ScNi5 (#191) by r2SCAN => average on-site IFC (Sc) 74 N/m, average on-site IFC (Ni) 170 N/m
CsCl-type YTl by r2SCAN => energy below which phonons contribute half of the electrical resistivity at 77 K 6.8 meV
LiAuF4 (#15) by r2SCAN => 1D u_rms(Li) at 298 K 0.142 angstrom, 1D u_rms(Au) at 298 K 0.106 angstrom, 1D u_rms(F) at 298 K 0.140 angstrom
KCuF3 (#127), at a temperature of 300 K by r2SCAN => upper cut-off frequency enclosing 50% of the integrated spectral thermal conductivity κ(ω) for 100 nm grains 87 cm-1, upper cut-off frequency enclosing 90% of the integrated spectral thermal conductivity κ(ω) for 100 nm grains 346 cm-1
SrCuInS3 (#11) by HSE06 with spin–orbit coupling => thermopower of the undoped material at 900 K assuming DOS-proportional scattering -871 μV K⁻¹
LiSr3NbO6 (#167), mobile electrons by HSE06 with spin–orbit coupling => S at carrier concentration 1e+18 cm⁻³ and T = 300 K -663 μV K⁻¹, S at carrier concentration 1e+19 cm⁻³ and T = 300 K -466 μV K⁻¹, S at carrier concentration 1e+20 cm⁻³ and T = 300 K -274 μV K⁻¹, S at carrier concentration 1e+21 cm⁻³ and T = 300 K -109 μV K⁻¹
Y5ScN6 (#12), at a temperature of 600 K by r2SCAN => cubic anharmonicity of the forces at classical thermal amplitudes as a percentage of the harmonic term 15, four-phonon percentage of the total scattering rate of heat-carrying phonons 25
BiScO4 (Cmmm) by r2SCAN with spin–orbit coupling (remark: The undoped crystal's own electrons and holes change the coefficient by 10 μV/K or more up to 10¹⁹ per cm³ at 900 K, and the second set's often at heavier doping and lower temperature too. Those values, of which some even have their sign reversed, hang on the gap, and on giving electrons and holes the same relaxation time. r2SCAN usually makes a gap too narrow. HSE06 gives these bands a gap of 1.80 eV) => intrinsic carrier concentration at 600 K 2.2e+16 cm^-3, intrinsic carrier concentration at 900 K 5.6e+17 cm^-3
Ga2Ti5N3 (#166) by r2SCAN => Ti–N nearest-neighbor distance 2.06 angstrom, Ga–Ti nearest-neighbor distance 2.76 angstrom
Sr3Sc2TeO9 (#164), mobile electrons by HSE06 with spin–orbit coupling => S at carrier concentration 1e+18 cm⁻³ and T = 900 K -697 μV K⁻¹, S at carrier concentration 1e+19 cm⁻³ and T = 900 K -499 μV K⁻¹, S at carrier concentration 1e+20 cm⁻³ and T = 900 K -308 μV K⁻¹, S at carrier concentration 1e+21 cm⁻³ and T = 900 K -142 μV K⁻¹
GaSiTe (#166), mobile electrons by r2SCAN with spin–orbit coupling (remark: The undoped crystal's own electrons and holes change the coefficient by 10 μV/K or more up to 10¹⁸ per cm³ at 900 K, and the second set's often at heavier doping and lower temperature too. Those values hang on the gap, and on giving electrons and holes the same relaxation time. r2SCAN usually makes a gap too narrow. HSE06 gives these bands a gap of 1.08 eV) => S at carrier concentration 1e+18 cm⁻³ and T = 600 K -583 μV K⁻¹, S at carrier concentration 1e+19 cm⁻³ and T = 600 K -388 μV K⁻¹, S at carrier concentration 1e+20 cm⁻³ and T = 600 K -203 μV K⁻¹, S at carrier concentration 1e+21 cm⁻³ and T = 600 K -85 μV K⁻¹
MgAs2O6 (#162) by r2SCAN => As–O nearest-neighbor distance 1.83 angstrom, Mg–O nearest-neighbor distance 2.14 angstrom
HfZr2Pd4As4 (Pm) by HSE06 with spin–orbit coupling => thermopower of the undoped material at 300 K assuming DOS-proportional scattering 2 μV K⁻¹, thermopower of the undoped material at 600 K assuming DOS-proportional scattering 5 μV K⁻¹, thermopower of the undoped material at 900 K assuming DOS-proportional scattering 7 μV K⁻¹
LaAg2F8 (I422) by r2SCAN (remark: has imaginary modes; without LO-TO splitting) => maximum zone-center phonon frequency (no LO-TO splitting) 499 cm-1
La4Cu4O4Se3S (#99) by r2SCAN => powder SHG coefficient 0.66 pm/V, d_max for E(2ω) ∥ E(ω) 0.79 pm/V, Miller coefficient 0.003 pm/V
In2ZrF11 (Ibam) by r2SCAN and HSE06 (remark: has imaginary modes) => high-frequency dielectric constant ε∞ 2.57, index of refraction 1.60, Δn 0.301, below-gap reflectance 0.054, αe 16.2 Å³ per formula unit, maximum polar-mode LO frequency ωLO 631 cm-1